We ran DFT-r2SCAN on a Ga atom (neighbours O at 1.79, 1.89, 1.94, 2.06 and 2.11 Å; nearest metal Ga at 2.97 Å; 2.51 Å from the defect) at interstitial H (charge +1; as a hydroxyl; nearest metals Ga at 2.5 Å, Ga at 2.6 Å, Ga at 2.7 Å, In at 2.8 Å and Zn at 2.8 Å) in amorphous phase of InGaZnO4 (270 K/ps quench) (remark: such values missed their lab check; a learned potential made the glass; the sign means little, as η is near 1) and found that its quadrupole coupling C_Q of ⁷¹Ga is 16.3 MHz and its field-gradient asymmetry η is 0.90.